Simulation summary

With r²SCAN+rVV10, we obtain for Cu2 Ga1 In1 Te4 in I-4 a K0 of 55 GPa. With DFT (r2SCAN), we obtain for MgHg3Te4 in P-43m a K0 of 39 GPa. Calculations on Y3GaS6 in R3 with DFT (r2SCAN) yield a K0 of 76 GPa. Calculations on Hf2 Sb3 Te1 in Pnnm with r²SCAN+rVV10 yield a K0 of 89 GPa.